- orthorhombic Ag4 Ba3 Ca4 (Immm, No. 71): r²SCAN volume 36 Å³/atom
- tetragonal Ag1 In5 S8 (P-42m, No. 111): r2SCAN+rVV10 electron density of states mass 0.20 m_e, effective density of conduction states at 300 K 2.3e+18 per cm³, distance to the next conduction band 1.39 eV, hole mass 1.5 m_e, hole density of states mass 5.3 m_e, effective density of valence states at 300 K 3e+20 per cm³